Calculated properties

Ni₃Pt₆Nb₂Sc in C2/m was studied in SevenNet-l3i5 (machine-learned potential), where its polycrystalline shear wave velocity equals 1.948 km/s and its θ_D from the mean sound velocity equals 265.3 K.

Within DFT-LDA, CsRbMg2Cl6 in Fm-3m is found to have a polycrystalline shear wave velocity of 2.694 km/s and a θ_D from the mean sound velocity of 309.8 K.

Within r2SCAN meta-GGA, HgZn₂PbSe₂Te₂ in Cm is found to have a polycrystalline shear wave velocity of 1.318 km/s and a θ_D from the mean sound velocity of 141.7 K.

MgZnSi2O6 in I222 was studied in SevenNet-0 (machine-learned potential), where its polycrystalline shear wave velocity equals 3.376 km/s and its θ_D from the mean sound velocity equals 466.2 K.

Within DFT (PBEsol), LaCo5Al2 in I4/mmm is found to have a polycrystalline shear wave velocity of 2.814 km/s and a θ_D from the mean sound velocity of 401.0 K.

Within DFT (PBEsol), Li₂K₂SeS in Imma is found to have a polycrystalline shear wave velocity of 2.640 km/s and a θ_D from the mean sound velocity of 309.0 K.

Ga₄In₂AuAgLa₂ in C2 was studied in SevenNet-0 (machine-learned potential), where its polycrystalline shear wave velocity equals 1.290 km/s and its θ_D from the mean sound velocity equals 153.6 K.

Within PET-MAD-S 1.6 (machine-learned potential), Ba₄H₄At₃Cl in I4mm is found to have a polycrystalline shear wave velocity of 1.442 km/s and a θ_D from the mean sound velocity of 152.2 K.